{"compound": "Al8YZr3", "space_group": "P3m1", "method": "r2SCAN+D3(BJ)", "cell volume per atom [Å^3/atom]": 17.9}
{"compound": "Nb3N", "space_group": "R-3c", "method": "r2SCAN+SOC", "cell volume per atom [Å^3/atom]": 14.9}